palladium cobaltate (CoPdO$_2$) (space group C2/m, No. 12) by r2SCAN+U -> heat of formation -0.84 eV/atom
Ti$_2$Ge (space group I4/mmm, No. 139) by r²SCAN -> heat of formation -0.65 eV/atom
BaSc$_2$Ge$_2$ (space group I4/mmm, No. 139) by r2SCAN+rVV10 -> heat of formation -0.77 eV/atom
TiGe$_2$O$_6$ (space group P-31m, No. 162) by HSE06 -> heat of formation -2.12 eV/atom
monocalcium aluminate (CaAl$_2$O$_4$) (space group P2$_1$/m, No. 11) by PBE0 -> heat of formation -3.18 eV/atom [expt.: CaAl2O4 (P21/c): formation enthalpy -2323 kJ/mol (298 K)]
B3 calcium telluride by r2SCAN+rVV10 -> heat of formation -1.60 eV/atom [expt.: CaTe (Fm-3m): formation enthalpy -272.1 kJ/mol]
Bi$_3$GaO$_6$ (space group Cmc2$_1$, No. 36) by r²SCAN -> heat of formation -1.43 eV/atom
FeCo$_2$Ge$_2$As$_4$ (space group P2$_1$/c, No. 14) by r²SCAN -> heat of formation -0.08 eV/atom
cadmium(II) fluoride (CdF$_2$) (space group P4$_2$/mnm, No. 136) by r2SCAN+rVV10 -> heat of formation -2.46 eV/atom [expt.: CdF2 (Fm-3m): formation enthalpy -700.4 kJ/mol (298 K, fluorine bomb calorimetry)]
Th$_4$C$_3$N (space group R-3m, No. 166) by r²SCAN -> heat of formation -0.76 eV/atom
Mg8Ni15RuIn8 (space group F-43m) by r²SCAN -> heat of formation -0.17 eV/atom
Y$_2$Co$_3$Ga (space group P6$_3$/mmc, No. 194) by r²SCAN -> heat of formation -0.27 eV/atom
Ti3SnC (space group Pm-3m) by r²SCAN -> heat of formation -0.65 eV/atom
ScTi$_4$N$_4$ (space group P2/c, No. 13) by r²SCAN -> heat of formation -1.84 eV/atom
AlWO$_4$ (space group C2/m, No. 12) by r²SCAN -> heat of formation -2.72 eV/atom
WBTe$_3$ (space group P-3m1, No. 164) by r2SCAN+D4 -> heat of formation 0.00 eV/atom